ZnBeTe2 in P-4m2 was studied in r2SCAN, where its electronic permittivity by r2SCAN equals 7.35. Cu3In2AlO6 in C2/m, #12 was studied in r2SCAN, where its electronic permittivity by r2SCAN equals 5.06. Within r2SCAN, RaSiO3 in Pnma, #62 is found to have an electronic permittivity by r2SCAN of 2.88. SrThAs2 in R-3m, #166 was studied in r2SCAN, where its electronic permittivity by r2SCAN equals 11.26. Measurements on MgS (rock-salt, Fm-3m) find an electronic permittivity of 5.11. Within r2SCAN, wurtzite magnesium sulphide is found to have an electronic permittivity by r2SCAN of 3.76. Li2BeGeS4 in I-4 was studied in r2SCAN, where its electronic permittivity by r2SCAN equals 4.64. Be2SeS in I-42d, #122 was studied in r2SCAN, where its electronic permittivity by r2SCAN equals 5.28. Sr4Ti3Nb2O15 in R-3m, #166 was studied in r2SCAN, where its electronic permittivity by r2SCAN equals 5.62. scheelite-type BaMoO4 in I41/a was studied in r2SCAN, where its electronic permittivity by r2SCAN equals 3.38. NaNbO3 (sodium niobium oxide) in Pc, #7 was studied in r2SCAN, where its electronic permittivity by r2SCAN equals 4.86. Within r2SCAN, Bi4Ti3O12 in I-43d is found to have an electronic permittivity by r2SCAN of 4.40. PbTi3O7 in P21/m, #11 was studied in r2SCAN, where its electronic permittivity by r2SCAN equals 5.88. ZnGa2ON2 in P3m1, #156 was studied in r2SCAN, where its electronic permittivity by r2SCAN equals 5.13. Within r2SCAN, Ag2SiO3 (silver metasilicate) in Cmc21, #36 is found to have an electronic permittivity by r2SCAN of 4.29. Within r2SCAN, Cd3Ga2As2Se2S in Imm2, #44 is found to have an electronic permittivity by r2SCAN of 8.22. Within r2SCAN, ZnInPS in R3m, #160 is found to have an electronic permittivity by r2SCAN of 7.28. Within r2SCAN, Rb3Ca2VMo2O12 in Cc, #9 is found to have an electronic permittivity by r2SCAN of 2.95. Within r2SCAN, Cs4GaAlBi4 in Pnma, #62 is found to have an electronic permittivity by r2SCAN of 7.46. Cs2NdReN4 in Pmn21, #31 was studied in r2SCAN, where its electronic permittivity by r2SCAN equals 5.08. huntite CaMg3(CO3)4 was studied in r2SCAN, where its electronic permittivity by r2SCAN equals 2.64. BaMgTe2O7 in Ama2 was studied in r2SCAN, where its electronic permittivity by r2SCAN equals 3.80. FeRuSi4 in Cmce, #64 was studied in r2SCAN, where its electronic permittivity by r2SCAN equals 19.86. Within r2SCAN, K4BaU3O12 in Fmm2 is found to have an electronic permittivity by r2SCAN of 3.65. Within r2SCAN, Ca2Mg(CO3)3 in P31c, #159 is found to have an electronic permittivity by r2SCAN of 2.63. tetragonal lithium metaborate was studied in r2SCAN, where its electronic permittivity by r2SCAN equals 2.81. Zr3Sn5O16 in Cmmm, #65 was studied in r2SCAN, where its electronic permittivity by r2SCAN equals 4.27. InGaSe3 in R3m, #160 was studied in r2SCAN, where its electronic permittivity by r2SCAN equals 7.87. Tl4WO5 in I4 was studied in r2SCAN, where its electronic permittivity by r2SCAN equals 7.30. GeS2 (germanium(IV) sulfide) in P42/nmc, #137 was studied in r2SCAN, where its electronic permittivity by r2SCAN equals 5.88. Al4ZrCN4 in R3m was studied in r2SCAN, where its electronic permittivity by r2SCAN equals 6.45. KNa2As in Fm-3m, #225 was studied in r2SCAN, where its electronic permittivity by r2SCAN equals 6.37. BaPbV2O7 in P21/c, #14 was studied in r2SCAN, where its electronic permittivity by r2SCAN equals 4.18.